When dissociative electron capture by gaseous C2F3Cl to give CF2CCl + F⁻ (parent molecule: chlorotrifluoroethylene) is calculated with B2GP-PLYP-D3(BJ)//ωB97X-D3(BJ) (remark: not checked against measurements), the thermochemical threshold energy at 0 K is 1.63 eV.